Calculated properties

TiNbCN in P4/mmm, neutral Ti-on-Nb antisite, 32-atom cell, from the pure elements
functional: GGA-PBE
defect formation energy: -0.96 eV

Ga6Te3Se2S, nanosheet
functional: LDA
remark: doubtful: the cell and its end members may not have kept one structure
ΔE_mix vs. isostructural 2D Ga2TeSe and 2D Ga2TeS: -2.105 meV/atom

CuNbO3 in R-3c, (11-20) surface, 7.7 Å film
functional: GGA-PBEsol
surface energy per unit area: 0.92 J/m2

Cu2Cs6SO in P-3m1, no. 164
functional: PBE+D3(BJ)
volume per atom: 46.3 Å3/atom

CaC2-type BaO2, point defect Cl_O, 6.25% Cl
functional: GGA-PBE
average nearest-neighbor distance at the doped site: 3.082 angstrom
volumetric strain based on volume per atom: 18.67 %

TiTaSi2 in R-3m, (11-20) surface, 5.4 Å film
functional: rev-vdW-DF2
electron work function: 4.69 eV

(0 1 0) ordered Hf0.5Zr0.5O2 surface in P21/m, no. 11, 5.4 Å film
functional: GGA-PBE
remark: doubtful: it includes the strain energy of another functional's geometry
surface energy per unit area: 1.42 J/m2

(10-10) PdMnGe surface in P-62m, no. 189, 4.0 Å film
functional: LDA
average nearest-neighbor distance: 2.520 angstrom
z_max − z_min of the slab's atomic positions: 2.306 angstrom
closest atom–atom distance: 2.452 angstrom

GeSe2 in I-42d, no. 122, point defect O_i^0, 24-atom cell, Ge-rich
functional: LDA
remark: doubtful: it relaxed to a cell whose proportions differ from the given one's by over 8%
defect formation energy: -0.87 eV

GaAl4As5 in Imm2
functional: GGA-PBE
remark: doubtful: it includes the strain energy of another functional's geometry
E_f: -0.47 eV atom⁻¹

GaInNAs in P3m1, no. 156
functional: GGA-PBE
volume per atom: 19.7 Å3/atom

TaNbPN in P1
functional: HSE
theoretical energy gap: 0.23 eV

WS2 in P63/mmc, no. 194, point defect Sb_W, 1 in 8
functional: MS2
theoretical largest spacing between adjacent energy levels near the Fermi level: 0.385 eV
theoretical E_LUMO − E_HOMO: 0.000 eV
experiment: undoped WS2 (P63/mmc): band gap = 1.4 eV (indirect, bulk)

ordered Si2.5Ge0.5N4 in I-4, no. 82
functional: r²SCAN
isotropic aggregate VS: 6.272 km/s
Debye temperature ΘD from the average sound velocity: 968.5 K

(0 0 1) NaCl-type AgCl surface, 13.6 Å film
functional: GGA-PBEsol
conduction band minimum below the vacuum level: 4.50 eV
experiment: AgCl (Fm-3m): electron affinity = 3 eV

C2Si3 in Cm, no. 8, point defect B_Si (site 2 of 6), 4.17% B
functional: GGA-PBEsol
density of states N(E) averaged over approximately EF ± 0.4 eV: 0.076 states/eV per atom